Computed values

Hf2ZrAu3Ag3Zn3 (space group Imm2) | r²SCAN+D3(BJ)-ATM (remark: doubtful: it includes the strain energy of another functional's geometry) | E_form: -0.28 eV per atom
NbMoNiAl (space group F-43m) | LDA | E_form: -0.12 eV per atom
Mg2BeHgZn2TeS5 (space group P1) | HSE06 (remark: doubtful: it includes the strain energy of another functional's geometry) | E_form: -0.96 eV per atom
Na3SeF (space group Pm-3m) | PBEsol | E_form: -1.69 eV per atom
stannite Cu2HgGeTe4 | mBEEF | E_form: -0.18 eV per atom
Mo2RhAl (space group Pmmm) | PET-MAD-S 1.6 (machine-learned potential) | E_form: -0.25 eV per atom
In6PSb5 (space group Pmm2) | r2SCAN | E_form: -0.24 eV per atom
ZrRuC (space group P-62m) | HSE06 (remark: doubtful: it includes the strain energy of another functional's geometry) | E_form: -0.43 eV per atom
CuScSi2O6 (space group R32) | SevenNet-0 (machine-learned potential) | E_form: -2.26 eV per atom
Ca2PtZn (space group Amm2) | PBEsol | E_form: -0.61 eV per atom
Cd6S3Se2Te (space group P-4m2) | PET-OMat-S (machine-learned potential) | E_form: -0.59 eV per atom
Sr2SnO4 (space group P21/m) | MACE-MPA-0 (machine-learned potential) | E_form: -2.38 eV per atom